Computed values

ZnCu2LiTe4 (I-42m, #121); r2SCAN+rVV10; minimum plasma frequency over polarization directions 3.46 eV; second-largest principal plasma energy ħω_p as a fraction of the largest 1; integrated solar absorptance A_sol of an optically flat surface 47 %; luminous transmittance in daylight (10 nm film) 81 %; localised surface plasmon Q factor (−ε_1/ε_2) for 633 nm light 0.65; optical reflectance for 633 nm light 40 %
Bi3SrBa6F8 (P4mm, #99); r2SCAN+rVV10; minimum plasma frequency over polarization directions 0.01 eV; second-largest principal plasma energy ħω_p as a fraction of the largest 1; integrated solar absorptance A_sol of an optically flat surface 53 %; luminous transmittance in daylight (10 nm film) 97 %; localised surface plasmon Q factor (−ε_1/ε_2) for 633 nm light 0.00; optical reflectance for 633 nm light 54 %
Mg12Ti3CO13N (P3m1), wavelength: 555, thickness: 200; r2SCAN meta-GGA; minimum plasma frequency over polarization directions 0.00 eV; second-largest principal plasma energy ħω_p as a fraction of the largest 1; width of the transparency window above the lowest plasmon 0.00 eV; optical reflectance for 555 nm light 10 %; localised surface plasmon Q factor (−ε_1/ε_2) for 555 nm light 0.00; CIE 1976 lightness (L*) 39
BaN4 (Pnma, #62); r2SCAN meta-GGA; minimum plasma frequency over polarization directions 1.45 eV; second-largest principal plasma energy ħω_p as a fraction of the largest 0.61; integrated solar absorptance A_sol of an optically flat surface 43 %; luminous transmittance in daylight (10 nm film) 75 %; localised surface plasmon Q factor (−ε_1/ε_2) for 532 nm light 1.55; optical reflectance for 532 nm light 61 %
ZnCu2Li6Ge3 (Imm2, #44); r2SCAN+rVV10; minimum plasma frequency over polarization directions 5.51 eV; second-largest principal plasma energy ħω_p as a fraction of the largest 0.97; integrated solar absorptance A_sol of an optically flat surface 37 %
Ca4ZrN3 (P21/m), wavelength: 633, thickness: 10; r2SCAN meta-GGA; minimum plasma frequency over polarization directions 0.47 eV; second-largest principal plasma energy ħω_p as a fraction of the largest 0.65; width of the transparency window above the lowest plasmon 0.00 eV; optical reflectance for 633 nm light 19 %; localised surface plasmon Q factor (−ε_1/ε_2) for 633 nm light 0.00; CIE 1976 lightness (L*) 51
CuZnSe2 (R3m), wavelength: 633, thickness: 10; DFT (PBEsol); minimum plasma frequency over polarization directions 1.79 eV; second-largest principal plasma energy ħω_p as a fraction of the largest 1; width of the transparency window above the lowest plasmon 0.00 eV; optical reflectance for 633 nm light 19 %; localised surface plasmon Q factor (−ε_1/ε_2) for 633 nm light 0.00; CIE 1976 lightness (L*) 37
Ba2PbInO6 (C2/m); r2SCAN+rVV10; minimum plasma frequency over polarization directions 1.73 eV; second-largest principal plasma energy ħω_p as a fraction of the largest 0.95; integrated solar absorptance A_sol of an optically flat surface 76 %; luminous transmittance in daylight (200 nm film) 17 %; localised surface plasmon Q factor (−ε_1/ε_2) for 555 nm light 0.00; optical reflectance for 555 nm light 9 %
Ga6ON5 (P3m1); r2SCAN meta-GGA; minimum plasma frequency over polarization directions 1.03 eV; second-largest principal plasma energy ħω_p as a fraction of the largest 1; integrated solar absorptance A_sol of an optically flat surface 80 %; luminous transmittance in daylight (200 nm film) 6 %; localised surface plasmon Q factor (−ε_1/ε_2) for 555 nm light 0.00; optical reflectance for 555 nm light 14 %
RuBa4Si (P4/nmm, #129), wavelength: 633, thickness: 10; r2SCAN meta-GGA; minimum plasma frequency over polarization directions 0.29 eV; second-largest principal plasma energy ħω_p as a fraction of the largest 1; optical reflectance for 633 nm light 47 %; localised surface plasmon Q factor (−ε_1/ε_2) for 633 nm light 0.24; CIE 1976 lightness (L*) 72; a* (+ red, − green) 1
Au3Cs2 (Immm, #71); r2SCAN meta-GGA; minimum plasma frequency over polarization directions 0.44 eV; second-largest principal plasma energy ħω_p as a fraction of the largest 0.86; integrated solar absorptance A_sol of an optically flat surface 65 %; localised surface plasmon Q factor (−ε_1/ε_2) for 1550 nm light 2.08; optical reflectance for 1550 nm light 71 %; polarised reflectance contrast ΔR at 1550 nm 58 points
LuSr2S3 (P-3m1, #164); r2SCAN meta-GGA; minimum plasma frequency over polarization directions 1.70 eV; second-largest principal plasma energy ħω_p as a fraction of the largest 1; integrated solar absorptance A_sol of an optically flat surface 59 %; luminous transmittance in daylight (10 nm film) 93 %; localised surface plasmon Q factor (−ε_1/ε_2) for 633 nm light 0.00; optical reflectance for 633 nm light 15 %
ZnSc8Hf3Zr4N16 (R-3m); r2SCAN meta-GGA; minimum plasma frequency over polarization directions 3.61 eV; second-largest principal plasma energy ħω_p as a fraction of the largest 1; integrated solar absorptance A_sol of an optically flat surface 42 %; luminous transmittance in daylight (10 nm film) 88 %; localised surface plasmon Q factor (−ε_1/ε_2) for 633 nm light 1.41; optical reflectance for 633 nm light 59 %
La2TeBr2 (R-3m); r2SCAN+rVV10; minimum plasma frequency over polarization directions 0.17 eV; second-largest principal plasma energy ħω_p as a fraction of the largest 1; integrated solar absorptance A_sol of an optically flat surface 60 %; luminous transmittance in daylight (200 nm film) 0.00 %; localised surface plasmon Q factor (−ε_1/ε_2) for 555 nm light 0.00; optical reflectance for 555 nm light 32 %
Hf3YS6 (C2/m, #12); r2SCAN+rVV10; minimum plasma frequency over polarization directions 2.70 eV; second-largest principal plasma energy ħω_p as a fraction of the largest 0.97; integrated solar absorptance A_sol of an optically flat surface 57 %; luminous transmittance in daylight (10 nm film) 73 %; localised surface plasmon Q factor (−ε_1/ε_2) for 633 nm light 0.00; optical reflectance for 633 nm light 23 %
La3Sr2B24H4 (I4/mmm, #139); r2SCAN meta-GGA; minimum plasma frequency over polarization directions 0.40 eV; second-largest principal plasma energy ħω_p as a fraction of the largest 1; integrated solar absorptance A_sol of an optically flat surface 54 %; luminous transmittance in daylight (10 nm film) 75 %; localised surface plasmon Q factor (−ε_1/ε_2) for 633 nm light 0.00; optical reflectance for 633 nm light 12 %
Ga9Mg3O16 (P-4m2, #115); r2SCAN meta-GGA; minimum plasma frequency over polarization directions 0.88 eV; second-largest principal plasma energy ħω_p as a fraction of the largest 1; integrated solar absorptance A_sol of an optically flat surface 80 %; luminous transmittance in daylight (10 nm film) 96 %; localised surface plasmon Q factor (−ε_1/ε_2) for 633 nm light 0.00; optical reflectance for 633 nm light 2 %
BiAgPdMgNaSb (R3m, #160); r2SCAN+rVV10; minimum plasma frequency over polarization directions 4.75 eV; second-largest principal plasma energy ħω_p as a fraction of the largest 1; integrated solar absorptance A_sol of an optically flat surface 41 %; luminous transmittance in daylight (10 nm film) 78 %; localised surface plasmon Q factor (−ε_1/ε_2) for 633 nm light 1.01; optical reflectance for 633 nm light 53 %
MgNaRbSb (P4/nmm, #129); r2SCAN meta-GGA; minimum plasma frequency over polarization directions 0.04 eV; second-largest principal plasma energy ħω_p as a fraction of the largest 1; integrated solar absorptance A_sol of an optically flat surface 67 %; luminous transmittance in daylight (200 nm film) 7 %; localised surface plasmon Q factor (−ε_1/ε_2) for 555 nm light 0.00; optical reflectance for 555 nm light 26 %
ordered In2.5Ga0.5O4 (F-43m, #216); r2SCAN+rVV10; minimum plasma frequency over polarization directions 3.27 eV; second-largest principal plasma energy ħω_p as a fraction of the largest 1; integrated solar absorptance A_sol of an optically flat surface 62 %; luminous transmittance in daylight (200 nm film) 8 %; localised surface plasmon Q factor (−ε_1/ε_2) for 555 nm light 0.00; optical reflectance for 555 nm light 7 %
Sc5CN4 (I4/m, #87), wavelength: 633, thickness: 10; r2SCAN meta-GGA; minimum plasma frequency over polarization directions 2.74 eV; second-largest principal plasma energy ħω_p as a fraction of the largest 0.63; optical reflectance for 633 nm light 31 %; localised surface plasmon Q factor (−ε_1/ε_2) for 633 nm light 0.00; CIE 1976 lightness (L*) 60; a* (+ red, − green) 2
Sc4Y3Se8 (R-3m, #166); r2SCAN meta-GGA; minimum plasma frequency over polarization directions 3.93 eV; second-largest principal plasma energy ħω_p as a fraction of the largest 1; integrated solar absorptance A_sol of an optically flat surface 52 %; luminous transmittance in daylight (10 nm film) 85 %; localised surface plasmon Q factor (−ε_1/ε_2) for 633 nm light 0.06; optical reflectance for 633 nm light 22 %
Pd5Mg3Li13Ge5Te3 (R3m, #160), wavelength: 633, thickness: 10; DFT (PBEsol); minimum plasma frequency over polarization directions 0.13 eV; second-largest principal plasma energy ħω_p as a fraction of the largest 1; width of the transparency window above the lowest plasmon 0.00 eV; optical reflectance for 633 nm light 17 %; localised surface plasmon Q factor (−ε_1/ε_2) for 633 nm light 0.00; CIE 1976 lightness (L*) 47
Hf6Sc8ZnN15 (R-3m, #166); r2SCAN meta-GGA; minimum plasma frequency over polarization directions 3.09 eV; second-largest principal plasma energy ħω_p as a fraction of the largest 1; integrated solar absorptance A_sol of an optically flat surface 40 %; luminous transmittance in daylight (10 nm film) 94 %; localised surface plasmon Q factor (−ε_1/ε_2) for 633 nm light 1.66; optical reflectance for 633 nm light 57 %